First-principles data

When Ga4SeS3 (P3m1) (+0.5% biaxial strain in the (0001) plane) is calculated with PET-OMat-S+D3(BJ) (machine-learned potential), the lowest optical phonon frequency at Γ (imaginary shown as negative) is 21.39 cm-1. When CSi₂N₄ (P2₁/m, #11) (+2% [010] uniaxial strain) is calculated with LDA (remark: without LO-TO splitting), the maximum zone-center phonon frequency (no LO-TO splitting) is 1232 cm-1. When Hf₃Zr₃N₄O₆ (Cm, #8) (uniaxial [010] strain of +3%, laterally clamped) is calculated with r²SCAN (remark: doubtful), the harmonic average of the effective mass of holes over crystal directions is 1.725 m₀. We ran rev-vdW-DF2 on SnGe₃ (R3m, #160) and found that its calculated band gap is 0.00 eV. When Zn₄Ga₂O₇ (P6₃/mmc, #194) is calculated with GGA-PBEsol, the lattice parameter a is 3.200 Å, the c lattice constant is 32.94 Å, the mass density is 5.833 g/cm3, the nearest-neighbor distance averaged over all atoms is 1.957 Å, the shortest bond length from Ga to its first coordination sphere is 1.847 Å and the distance from Ga to its farthest first-shell neighbor is 2.076 Å. We ran LDA on FeIn2TiO6 (P-6m2) and found that its enthalpy of formation is -2.16 eV per atom. We ran HSE on ScB₃N₄ (Amm2, #38) and found that its calculated band gap is 1.36 eV. When bct tin (I4/mmm, #139) (Immm starting geometry) is calculated with GGA-PBE, the DOS near EF (about ±0.2 eV) is 0.563 states/eV per atom, the mean Fermi velocity ⟨vF⟩ is 14.59 10⁵ m/s and the ΔE with respect to the β-tin structure is 20.61 meV atom⁻¹.